Simulation summary

compound & symmetry & case & functional & remark & result \\
\hline
trigonal Cr$_5$ScTe$_9$ & P$\bar{3}$ & hydrogen interstitial (H$_{i}$) & r2SCAN+rVV10 & - & binding energy (BE) of one additional H atom -0.88 eV; relaxation volume of one H interstitial 6.5 Å3; Δμ$_{tot}$ of the cell upon incorporation of a single H atom 0.85 μ_B \\
CrB-type ZrAl & Cmcm & (111) surface & r²SCAN & - & surface energy 1.7 J m-2 \\
(211)-oriented tetragonal Sn$_2$ZnMgAs$_4$ surface & I$\bar{4}$ & - & r2SCAN+rVV10 & - & surface energy 0.8 J m-2 \\
(011)-oriented orthorhombic FeMn surface & Pmma & - & r²SCAN & perhaps lowered by a distortion & surface energy 1.7 J m-2 \\